RuCo4Si5 in P4/mmm / r2SCAN / elastic stiffness constant C33 453.6 GPa / elastic stiffness constant C44 73.75 GPa / Hill-averaged Poisson ratio 0.369 / longitudinal sound speed in the polycrystalline material 6.944 km/s / transverse sound velocity v_t of the polycrystalline aggregate 3.163 km/s / Debye temperature from elastic constants 480.5 K
RuZn4 in I4/m / PBEsol / elastic stiffness constant C33 158.4 GPa / elastic stiffness constant C44 101.2 GPa / Hill-averaged Poisson ratio 0.340 / longitudinal sound speed in the polycrystalline material 4.788 km/s / transverse sound velocity v_t of the polycrystalline aggregate 2.357 km/s / Debye temperature from elastic constants 331.2 K
Mg6YLa in P4/mmm, #123 / PBEsol / elastic stiffness constant C33 57.99 GPa / elastic stiffness constant C44 40.54 GPa / highest zone-center phonon frequency of the computed cell 238.3 cm-1 / Hill-averaged Poisson ratio 0.226 / longitudinal sound speed in the polycrystalline material 4.939 km/s / transverse sound velocity v_t of the polycrystalline aggregate 2.937 km/s
FeAlGe in P4/nmm / PBEsol / elastic stiffness constant C33 291.3 GPa / elastic stiffness constant C44 61.24 GPa / Hill-averaged Poisson ratio 0.269 / longitudinal sound speed in the polycrystalline material 6.335 km/s / transverse sound velocity v_t of the polycrystalline aggregate 3.563 km/s / Debye temperature from elastic constants 490.1 K
Mo2Ta5 in R-3m, #166 / HSE06 / elastic stiffness constant C33 373.4 GPa / elastic stiffness constant C44 84.69 GPa / Hill-averaged Poisson ratio 0.335
Sn2GaCr12 in I4/m, #87 / PBEsol / elastic stiffness constant C33 389.7 GPa / elastic stiffness constant C44 127.1 GPa / highest zone-center phonon frequency of the computed cell 342.8 cm-1 / energy relative to the composition-weighted average of Cr4Sn and Cr4Ga in their I4/m forms 1.906 meV/atom / Hill-averaged Poisson ratio 0.285 / longitudinal sound speed in the polycrystalline material 6.816 km/s
HfSc2Ge2 in P4/mbm, #127 / PBEsol / elastic stiffness constant C33 134.9 GPa / elastic stiffness constant C44 80.99 GPa / Hill-averaged Poisson ratio 0.229 / longitudinal sound speed in the polycrystalline material 5.163 km/s / transverse sound velocity v_t of the polycrystalline aggregate 3.063 km/s / Debye temperature from elastic constants 378.3 K
Al2MgSe4 in I-42m, #121 / r2SCAN / elastic stiffness constant C33 54.86 GPa / elastic stiffness constant C44 23.29 GPa / Hill-averaged Poisson ratio 0.285
AuMgBa in P-62m, #189 / PBEsol / elastic stiffness constant C33 64.09 GPa / elastic stiffness constant C44 22.36 GPa / Hill-averaged Poisson ratio 0.355 / longitudinal sound speed in the polycrystalline material 2.760 km/s / transverse sound velocity v_t of the polycrystalline aggregate 1.308 km/s / Debye temperature from elastic constants 144.2 K
Al3Ni2Rh in P4/mmm, #123 / PBEsol / elastic stiffness constant C33 237.5 GPa / elastic stiffness constant C44 123.2 GPa / Hill-averaged Poisson ratio 0.297 / longitudinal sound speed in the polycrystalline material 6.649 km/s / transverse sound velocity v_t of the polycrystalline aggregate 3.576 km/s / Debye temperature from elastic constants 515.9 K
Au3Ba4 in R-3m, #166 / PBEsol / elastic stiffness constant C33 41.00 GPa / elastic stiffness constant C44 14.41 GPa / Hill-averaged Poisson ratio 0.319 / longitudinal sound speed in the polycrystalline material 2.387 km/s / transverse sound velocity v_t of the polycrystalline aggregate 1.230 km/s / Debye temperature from elastic constants 126.2 K
Cu4Pt in I4/m, #87 / PBEsol / elastic stiffness constant C33 232.4 GPa / elastic stiffness constant C44 85.05 GPa / Hill-averaged Poisson ratio 0.363 / longitudinal sound speed in the polycrystalline material 4.666 km/s / transverse sound velocity v_t of the polycrystalline aggregate 2.162 km/s / Debye temperature from elastic constants 315.2 K
Rb2K4SbBi in P-6m2, #187 / LDA / elastic stiffness constant C33 32.65 GPa / elastic stiffness constant C44 3.94 GPa / Hill-averaged Poisson ratio 0.314
IrCu3 in P63/mmc / PBEsol / elastic stiffness constant C33 355.9 GPa / elastic stiffness constant C44 41.31 GPa / Hill-averaged Poisson ratio 0.413 / longitudinal sound speed in the polycrystalline material 4.488 km/s / transverse sound velocity v_t of the polycrystalline aggregate 1.725 km/s / Debye temperature from elastic constants 253.6 K
HfK2H6 in P-62m, #189 / r2SCAN / elastic stiffness constant C33 128.3 GPa / elastic stiffness constant C44 20.60 GPa / Hill-averaged Poisson ratio 0.233 / longitudinal sound speed in the polycrystalline material 4.434 km/s / transverse sound velocity v_t of the polycrystalline aggregate 2.616 km/s / Debye temperature from elastic constants 372.2 K
Ag3Te2 in P-42_1m, #113 / PBEsol / elastic stiffness constant C33 83.92 GPa / elastic stiffness constant C44 10.26 GPa / Hill-averaged Poisson ratio 0.409 / longitudinal sound speed in the polycrystalline material 3.004 km/s / transverse sound velocity v_t of the polycrystalline aggregate 1.178 km/s / Debye temperature from elastic constants 135.9 K
Nb2Pt in I4/mcm / PBEsol / elastic stiffness constant C33 454.5 GPa / elastic stiffness constant C44 95.97 GPa / Hill-averaged Poisson ratio 0.325 / longitudinal sound speed in the polycrystalline material 5.350 km/s / transverse sound velocity v_t of the polycrystalline aggregate 2.724 km/s / Debye temperature from elastic constants 351.0 K
Pd2SrP4 in I4/mmm, #139 / r2SCAN / elastic stiffness constant C33 152.2 GPa / elastic stiffness constant C44 30.66 GPa / Hill-averaged Poisson ratio 0.331 / longitudinal sound speed in the polycrystalline material 5.373 km/s / transverse sound velocity v_t of the polycrystalline aggregate 2.699 km/s / Debye temperature from elastic constants 335.4 K
Mo5W2C7 in P-6m2, #187 / PBEsol / elastic stiffness constant C33 918.8 GPa / elastic stiffness constant C44 288.9 GPa / Hill-averaged Poisson ratio 0.214
MoHf2Si2 in P4/mbm, #127 / PBEsol / elastic stiffness constant C33 274.2 GPa / elastic stiffness constant C44 146.9 GPa / Hill-averaged Poisson ratio 0.231 / longitudinal sound speed in the polycrystalline material 5.767 km/s / transverse sound velocity v_t of the polycrystalline aggregate 3.410 km/s / Debye temperature from elastic constants 443.4 K
Sc4RhNi2 in R-3m / PBEsol / elastic stiffness constant C33 137.3 GPa / elastic stiffness constant C44 58.38 GPa / Hill-averaged Poisson ratio 0.306 / longitudinal sound speed in the polycrystalline material 5.391 km/s / transverse sound velocity v_t of the polycrystalline aggregate 2.848 km/s / Debye temperature from elastic constants 366.1 K
PdIrMg4Ge2 in P-6m2, #187 / HSE03 / elastic stiffness constant C33 147.8 GPa / elastic stiffness constant C44 54.31 GPa / Hill-averaged Poisson ratio 0.249
AgTi3Te6 in R-3, #148 / PBEsol / elastic stiffness constant C33 49.34 GPa / elastic stiffness constant C44 24.15 GPa / Hill-averaged Poisson ratio 0.265 / longitudinal sound speed in the polycrystalline material 3.353 km/s / transverse sound velocity v_t of the polycrystalline aggregate 1.896 km/s / Debye temperature from elastic constants 214.0 K
YScPt in P-62m / PBEsol / elastic stiffness constant C33 139.3 GPa / elastic stiffness constant C44 26.93 GPa / Hill-averaged Poisson ratio 0.377 / longitudinal sound speed in the polycrystalline material 3.966 km/s / transverse sound velocity v_t of the polycrystalline aggregate 1.764 km/s / Debye temperature from elastic constants 211.8 K
ZrRhAl5 in P4/mmm / PBEsol / elastic stiffness constant C33 241.5 GPa / elastic stiffness constant C44 74.07 GPa / Hill-averaged Poisson ratio 0.241
TaTl2Cl6 in P-3m1, #164 / r2SCAN / elastic stiffness constant C33 24.03 GPa / elastic stiffness constant C44 1.63 GPa / Hill-averaged Poisson ratio 0.342
TiTa2Mo3 in P4/mmm / PBEsol / elastic stiffness constant C33 321.1 GPa / elastic stiffness constant C44 43.58 GPa / Hill-averaged Poisson ratio 0.380 / longitudinal sound speed in the polycrystalline material 4.981 km/s / transverse sound velocity v_t of the polycrystalline aggregate 2.193 km/s / Debye temperature from elastic constants 292.3 K
η-Ti3N2 / PBEsol / elastic stiffness constant C33 423.6 GPa / elastic stiffness constant C44 62.92 GPa / Hill-averaged Poisson ratio 0.301 / longitudinal sound speed in the polycrystalline material 8.152 km/s / transverse sound velocity v_t of the polycrystalline aggregate 4.352 km/s / Debye temperature from elastic constants 652.2 K
Sc2Rh4ZnSn in R-3m / PBEsol / elastic stiffness constant C33 302.2 GPa / elastic stiffness constant C44 73.98 GPa / Hill-averaged Poisson ratio 0.299 / longitudinal sound speed in the polycrystalline material 5.535 km/s / transverse sound velocity v_t of the polycrystalline aggregate 2.963 km/s / Debye temperature from elastic constants 397.1 K
Rh3In2S2 in R-3m / HSE06 / elastic stiffness constant C33 172.3 GPa / elastic stiffness constant C44 46.47 GPa / Hill-averaged Poisson ratio 0.282 / longitudinal sound speed in the polycrystalline material 4.825 km/s / transverse sound velocity v_t of the polycrystalline aggregate 2.657 km/s / Debye temperature from elastic constants 338.7 K
YSc4AlN6 in P3m1 / PBEsol / elastic stiffness constant C33 435.8 GPa / elastic stiffness constant C44 143.8 GPa / Hill-averaged Poisson ratio 0.218
AlAg2Ba in P6_3/mmc, #194 / PBEsol / elastic stiffness constant C33 69.61 GPa / elastic stiffness constant C44 10.74 GPa / Hill-averaged Poisson ratio 0.307 / longitudinal sound speed in the polycrystalline material 3.482 km/s / transverse sound velocity v_t of the polycrystalline aggregate 1.839 km/s / Debye temperature from elastic constants 206.8 K